Calculated properties

r2SCAN+rVV10 predicts that P on Al sites at the coincidence-matched interface of bilayer graphene with NiAl(110) (interfacial area of 1.04 nm² per solute, 9:20 surface-cell matching, rotated 30°, strains of 0.8% and -1.2% applied to the graphene) (remark: the same calculation in r2SCAN missed its lab check; an idealized interface, with no sites tried inside the graphene) has a Rice-Wang change in work of separation per solute atom, solute on the NiAl fracture surface (negative if embrittling) of 0.03 eV and a change in interfacial work of separation ΔW_sep per area, solute on the NiAl side after fracture of 0.00 J/m2.
RPBE//rev-vdW-DF2 predicts that the elementary step cyclo[CH2CH2CH2CH2CH2]_ads → cyclo[CH2CH2CH2CH2CH]_ads + H_ads at the Al-terminated NiAl(100) surface has a transition-state energy referenced to the vapour-phase reactant of 1.21 eV.
PBEsol gives the band of the scissor of CH2 bonded to C and N (mixed with the antisymmetric deformation of CH3 bonded to N; one mode per cell) at the reacting site after the step Ge-H* + Hf(NEtMe)4 → Ge-NEtMe* + HfH(NEtMe)3 on H-terminated Ge(100)-(2×1) (one H per dimer atom) (1.3 nm² per periodic cell) (remark: the product may have lower forms) a harmonic vibrational frequency of 1391 cm-1.
CCSD(T)//ωB97X-D3(BJ) gives non-attaching electron-impact ion-pair formation SbCl3(py) → SbCl2(py)⁺ + Cl⁻ in the gas phase (py: pyridine) (remark: not checked against measurements) a 0 K thermochemical limit for the reaction of 5.86 eV.
HSE06 gives a Si dangling bond (backed by one Ge, one O and one Si) with added OH near the interface of SiO2 on Si0.5Ge0.5(001) strained to Si (at a depth of 0.7 Å in the Si0.5Ge0.5 from interface 2) (remark: one site in one model; the site was built around H, so may be tight; a lower structure may be missing; not checked against measurements) a ΔE_rxn for passivation against O2 and H2 molecules at a mid-gap EF of Si0.5Ge0.5 (negative exothermic) of -3.98 eV and an energy of passivation by H2O with release of 1/2 H2 (exothermic if negative), Fermi level at mid-gap of Si0.5Ge0.5 of -1.36 eV.
ωB97M-V/SMD//B3LYP-D4 gives the first TS of acid hydrolysis of the Ge–O bond of Ge(OH)3–OGe(OH)3 (GeO2 cluster model) with H3O⁺ in aqueous solution (6 further explicit waters, etchant at 1 mol/L, associative path; at this point: Ge-O forms) a Wiberg bond order between the central Ge and the leaving O of 0.74, a partial charge on the central Ge from IAO population analysis of 1.76 e, an IAO-derived partial atomic charge on the O being displaced of -0.93 e and a Ge-O Wiberg bond order (forming bond) of 0.15.
r2SCAN with a full core hole gives an O atom (neighbours In at 2.00 Å (which has 4 O), In at 2.13 Å (6 O), In at 2.14 Å (6 O); 2.74 Å from the defect) at an O vacancy (charge +2; the missing O was bonded to 4 In; nearest metals In at 2.3 Å, In at 2.5 Å, In at 2.5 Å, In at 2.7 Å and In at 3.7 Å) in amorphous In2O3 (spectral broadening 1 eV, measured ZnO peak used as the energy calibration standard) (remark: such values missed their lab check; a learned potential made the glass) a rising-edge energy at 0.25 Mb in the O K-edge absorption spectrum of 530.80 eV, a center of gravity of the O K-edge absorption from 528 to 548 eV of 538.45 eV, a X-ray absorption peak energy Ep (O K edge, 1st of 4 peaks) of 532.4 eV, an energy position of oxygen K-edge XANES peak 2 of 4 of 539.3 eV, a position of the 3rd of 4 oxygen K-edge X-ray absorption peaks of 544.3 eV and an E_peak (O K-edge XAS, peak 4 of 4) of 546.8 eV.
r2SCAN with half a core hole predicts that an O atom (neighbours Ga at 1.87 Å (which has 4 O), Zn at 2.13 Å (5 O), Ga at 2.19 Å (5 O), In at 2.26 Å (6 O); 2.6 Å from the defect) at an O vacancy (charge +2; the missing O was bonded to 1 In and 2 Ga; nearest metals In at 2.2 Å, Ga at 2.4 Å, Ga at 2.8 Å, Ga at 2.9 Å and Zn at 3.0 Å) in amorphous In-Ga-Zn oxide (In:Ga:Zn = 1:3:2) (1 eV broadening, energy scale calibrated to ZnO's measured peak) (remark: not checked against measurements; a learned potential made the glass) has an O K-edge absorption intensity at the top of peak 1 of 4 (as a cross section) of 1.36 Mb, a cross section at the 2nd of 4 maxima in the O K-edge NEXAFS of 0.66 Mb, an O K-edge XANES peak cross-section (peak 3 of 4) of 0.92 Mb and an O K-edge NEXAFS peak height (absolute cross section, 4th of 4 peaks) of 0.87 Mb.
r2SCAN+rVV10 on rescaled r2SCAN geometries gives Cl trapped at a vacancy of Si in RhSi (space group Pnma) (Cl next to 6 Rh and 2 Si, including the vacancy's formation, Cl taken from Cl2 gas, removed Si referred to the pure element) (remark: not checked against measurements) an E_sol (no ZPE) of 2.83 eV and a ΔE_sol (with r2SCAN ZPE correction) of 2.86 eV.
PBEsol on HSE06 geometries gives Ti-site W in antiferrodistortive strontium titanium trioxide (charge +1, spin 1/2, about C1 symmetry, nucleus: Ti with 6 O at 1.88 to 2.02 Å, 3.92 Å from the atom with the most spin) (remark: some of the distortion may be the host's own) a spin density integrated over the atom's Voronoi cell of 0.086 electrons.
ωB97X-D3(BJ) predicts that an intermediate of the gas-phase protolysis Ti(N(CH3)2)3Cp + HI → Ti(N(CH3)2)2CpI + HN(CH3)2 (multiplicity = 1, with the newly formed H-N bond, the pre-existing Ti-N bond and no other reacting bond) has a scissile Ti–N bond distance of 2.14 Å, a Ti–N Mayer BO (bond cleaved in the reaction) of 0.57, a scissile H–I bond distance of 2.32 Å, a H–I Mayer BO (bond cleaved in the reaction) of 0.40, a titanium–iodine distance for the bond that the reaction forms of 4.45 Å and a titanium-iodine bond order from Mayer analysis for the bond that the reaction forms of 0.08.
TASK gives an O vacancy with 2 neighboring O replaced by 2 N, near the a-HfO2/a-InGaZn4O7 interface (0.2 angstroms inside the HfO2 (amorphous) from interface 1) (remark: one site in one model; shallow levels aren't counted; involves a charge at which two N have bonded as N2 or its anion; the defect moves or rebonds away from this site; its depth differs with its charge) a stable charge state at the a-InGaZn4O7 VBM of 6 e.
r2SCAN predicts that an In atom (bonded to 5 O; 3.31 Å from the defect) at interstitial H (charge +1; as a hydroxyl; nearest metals In at 2.3 Å, In at 2.6 Å, In at 2.7 Å, In at 2.9 Å and In at 3.3 Å) in amorphous In-Ga-Zn oxide (In:Ga:Zn = 3:1:1) (remark: such values missed their lab check, which had only other elements; a learned potential made the glass; includes a lasting rearrangement of the glass) has a ¹¹⁵In quadrupolar coupling constant C_Q of 329 MHz and an EFG tensor asymmetry of 0.24.
r2SCAN predicts that an O atom (bonded to 4 In; 3.52 Å from the defect) at an O vacancy (charge +2; the missing O was bonded to 1 In and 2 Ga; nearest metals Ga at 2.1 Å, Ga at 2.4 Å, Ga at 2.8 Å, In at 3.2 Å and Ga at 3.4 Å) in In-Ga-O in the amorphous phase (In:Ga at. ratio 1:2) (remark: not checked against measurements; a learned potential made the glass; includes a lasting rearrangement of the glass; without the cell's charged background, about 0.2 eV higher per unit of positive charge; with the core hole its sign may differ) has an initial-state O 1s binding energy relative to the average for oxygen in the defect-free film of -0.19 eV and an initial-state O 1s core-level binding energy shift relative to the same atom in the defect-free structure of 0.32 eV.
r2SCAN predicts that B_i migration in hexagonal Ti5Si3 (pentatitanium trisilicide) (space group P63/mcm) (at the highest-energy saddle point for 3D diffusion, B coordinated by 2 Si and 4 Ti) has a minimum B-Si distance of 1.99 Å, a minimum B-Ti distance of 2.02 Å, a d(B–nearest ideal Ti site) of 1.50 Å and a B jump distance of 2.29 Å.
r2SCAN ΔSCF on HSE06 geometries predicts that a Zn atom (bonded to 5 O at 1.94 to 2.29 Å; 3.4 Å from the defect's centre; 0.5 Å into the amorphous InGaZnO4 from the interface) at C on O's site with added H (charge +5; 2.7 Å into the amorphous InGaZnO4 from the interface) in a stack of a-Al2O3/a-InGaZnO4 stack (remark: atoms' shifts narrowly missed their lab check; one small model of the interface; includes a wider rearrangement of the stack; atoms move off their sites) has a Zn 2p core-level shift relative to the same atom in the defect-free structure of 2.00 eV.
HSE06 on r2SCAN geometries gives an O atom (bonded to 1 In and 3 Zn at 1.89 to 2.07 Å) in amorphous InGaZnO_x (In/Ga/Zn molar ratio 5/1/6) (quenched sample no. 7, free of defects) (remark: such values missed their lab check; a learned potential made the glass) a ¹⁷O QCC (C_Q) of -1.67 MHz.
PBEsol on r2SCAN geometries predicts that the recoil ejection of SiH2 from the surface of initially clean asymmetric-dimer Si(100)-p(2×2) with HBr added to a coverage of 5.1 × 10¹⁴ cm⁻² (1.18 nm² cell, 0 K, initial velocity along the outward normal given to the whole SiH2 unit, which is anchored by 2 Si-Si bonds and whose Si sits 2.05 Å below the top atom) (remark: the same calculation in r2SCAN missed its lab check on differences between elements' cohesive energies) has a ΔE for removal of neutral SiH2 to infinity (all atoms frozen) of 5.13 eV.
harmonic transition-state theory on r2SCAN+rVV10//rev-vdW-DF2 gives the reaction SiH(CH3)3* → SiH(CH3)2* + CH3* on Ir(111) precovered with 1.9 hfac per nm² (1.61 nm² cell, hfac: hexafluoroacetylacetonate) (remark: the same calculation in rev-vdW-DF2 missed its lab check on clean surfaces' barriers; the barrier may be too high, as the path starts above the reactants' lowest state; may be too fast, as any rise to the separated fragments isn't counted; further bonds break past the saddle) a log10 of the forward rate constant in s⁻¹ at 200 °C of -9.9, a log10 of the forward rate constant in s⁻¹ at 300 °C of -5.7, a log10 of the forward rate constant in s⁻¹ at 400 °C of -2.7 and a common logarithm of the reaction probability per surface collision from the gas phase at 300 °C, layer blocking not included of -13.4.
harmonic transition-state theory on RPBE//rev-vdW-DF2 predicts that Co/Si-terminated CoSi2(110): SiIOC(CH3)(CHC(CH3)(O))* -> acac* + SiI* (acac: acetylacetonate) (remark: the saddle has no imaginary mode on a rigid slab; the surface itself rearranges; the barrier may be too low, as DFT didn't follow the whole path) has a log10 of the forward rate constant in s⁻¹ at 200 °C of 9.1, a log10 of the forward rate constant in s⁻¹ at 300 °C of 9.7, a log10 of the forward rate constant in s⁻¹ at 400 °C of 10.1 and a 300 °C reverse rate constant per site at unit coverages, log10(k/s⁻¹) of 4.6.
PBEsol on r2SCAN geometries predicts that Cu diffusion by exchange with a vacancy in cubic Mo3Si (trimolybdenum silicide) (space group Pm-3n) (on the Mo sublattice, in a pair with one Mo vacancy) (remark: not checked against measurements) has a solute–vacancy binding enthalpy at 0 K (positive when the pair is bound) of 0.59 eV.
transition-state theory on RPBE//r2SCAN+rVV10 predicts that the reaction O-Co(iPr-amd)* + H2S → O-Co(SH)* + HiPr-amd (co-reactant's ligand exchange; following O-H* + Co(iPr-amd)2 → O-Co(iPr-amd)* + HiPr-amd; the grafted Co is bonded to one O and one OH of the surface; iPr-amd = N,N'-diisopropylacetamidinato) on α-cristobalite SiO2(101) with 4.9 single silanols per nm² (1.63 nm² cell) (remark: r2SCAN+rVV10 missed its lab check on barriers; the reference surface isn't in its lowest form; the reference surface relaxed to a lower form) has a common logarithm of the barrier-crossing frequency per free site, in s⁻¹, from the gas at 1 Torr and 100 °C of -1.9, a common logarithm of the barrier-crossing frequency per free site, in s⁻¹, from the gas at 1 Torr and 200 °C of -1.2, a common logarithm of the barrier-crossing frequency per free site, in s⁻¹, from the gas at 1 Torr and 300 °C of -0.7 and a common logarithm of the barrier-crossing frequency per free site, in s⁻¹, from the gas at 1 Torr and 400 °C of -0.4.
rev-vdW-DF2 predicts that SiH2I2_ad on the CoSi(100) facet terminated by both Co and Si in the presence of 20.5 preadsorbed cobalt atoms per nm² (slab cell with a surface area of 1.17 nm²) (remark: this method missed its lab check on clean surfaces; an adsorbed state may be short-lived; it may split as it lands; an adsorbate has partly split; it binds differently on the clean surface) has a change in adsorption energy relative to the clean surface (positive = weaker binding) of 1.03 eV.
r2SCAN on HSE06 geometries predicts that Al-site Pt in wurtzite aluminium nitride (space group P63mc) (charge -2, spin 1/2, about C1 symmetry, nucleus: N with 4 Al at 1.88 to 1.91 Å, 3.21 Å from the atom with the most spin) (remark: the sign means little, as η is near 1) has an e²Qq/h (¹⁴N) of 0.15 MHz.
r2SCAN on r2SCAN+rVV10 geometries predicts that the reaction As-As + H2 → As-H + H-As of one molecule with one As-As bond in amorphous As2Se3 (at one 2.54 Å bond picked as typical, with the attacked As bonded to 2 Se and 1 As, and the leaving As to 2 Se and 1 As at angles of 86° and 96° to the bond) (remark: the same calculation in r2SCAN+rVV10 missed its lab check on reaction energies; a learned potential made the glass) has a net reaction energy E_rxn (reference: molecule in vacuum and empty glass matrix, negative values favorable) of 0.49 eV.
RPBE at r2SCAN's lattice predicts that a pair made of P-site C and P-site C in cubic indium monophosphide (space group F-43m) (charge +2, Cs symmetry, local vibrational mode: the 2nd highest of 5, in a phonon gap) (remark: its lab check passed, but had no case like this) has a harmonic wavenumber for a supercell of 64 lattice sites with single-k-point sampling of 257 cm-1.
r2SCAN+rVV10//rev-vdW-DF2 predicts that the dissociation step MoP(PF3)(ad) → MoP(ad) + PF3(ad) on β-Mo2N(001) with mixed Mo/N termination (remark: the same calculation in rev-vdW-DF2 missed its lab check; an earlier saddle may be higher; further bonds break past the saddle) has an intrinsic activation energy of the surface step, from the adsorbed reactant of 0.52 eV.
HSE06 on r2SCAN geometries predicts that a Ga atom (bonded to 5 O; 3.78 Å from the defect) at interstitial H (charge -1; as H on metal; nearest metals Zn at 1.7 Å, Zn at 2.0 Å, In at 2.4 Å, In at 2.8 Å and Ga at 3.6 Å) in amorphous InGaZnO_x (In/Ga/Zn molar ratio 2/3/1) (remark: such values missed their lab check; a learned potential made the glass; usually not the lowest form at this charge; includes a lasting rearrangement of the glass) has a nuclear quadrupole coupling constant C_Q of ⁷¹Ga of -13.1 MHz.
ωB97M-V/SMD//B3LYP-D4 gives the aqueous oxidation of the Si-Si bond of SiH(SiH3)2-SiH3 (a cluster model of silicon) by HO2⁻ (4 further explicit waters, etchant at 1 mol/L, multistep oxidation) (remark: this method missed its lab check; the change with temperature is unreliable) a free energy of activation ΔG_act (80 °C, max. rise from reactants or any prior minimum) of 60.7 kJ/mol and a log10 of the pseudo-first-order Eyring rate constant per bond in s⁻¹ at 80 °C and 1 mol/L etchant of 3.9.
PBEsol gives Ruddlesden-Popper Sr5Ti4O13 with 1 Hf for Ti in 2 formula units (stress-free, space group P1, the ideal Ruddlesden-Popper cell's axes a ≤ b, single domain at 0 K and fixed strain) (remark: the same calculation in r2SCAN+rVV10 missed its lab check; functionals disagree on whether it's polar; seems to include a switch that may be irreversible; the cell is polar, so this may be a frozen ferroelectric's response) a b-axis relative permittivity between −1 and +1 MV/cm of 161, a polarization change ΔP along b under a field of 1 MV/cm applied in the stiffer sense of 11.58 μC cm⁻², an energy storage density at 1 MV/cm along b, in the stiffer direction of 4.54 J/cm³, an induced dipole moment per unit volume at 1 MV/cm along the dielectrically softer sense of b of 16.77 μC cm⁻² and a Wst (1 MV/cm, E ∥ b, softer sense) of 4.56 J/cm³.
BEEF-vdW on rev-vdW-DF2 geometries predicts that an ordered monolayer of the thiol C2H6S (R-SH → RS* + ½ H2, R = ethyl) on clean RuAl(110) surface (remark: this kind of calculation missed its lab check; r2SCAN+rVV10's magnetism here may be an artefact) has an energetically most favorable coverage on a per-molecule basis (out of 3.19, 3.99 and 5.32) of 3.99 molecules/nm².
LAK on r2SCAN geometries gives an H on metal at an O vacancy holding two H (charge +2) in In-Zn-O in the amorphous phase (In:Zn at. ratio 1:2) (remark: such values missed their lab check, which had only other elements; a learned potential made the glass) an unsigned quadrupolar coupling C_Q of the ²H nucleus, average of 7 sites of 0.047 MHz, a smallest absolute ²H quadrupole coupling constant C_Q among 7 sites of 0.032 MHz, a largest absolute ²H quadrupole coupling constant C_Q among 7 sites of 0.060 MHz and a 1σ variation over 7 sites in the unsigned ²H NMR quadrupolar coupling C_Q of 0.009 MHz.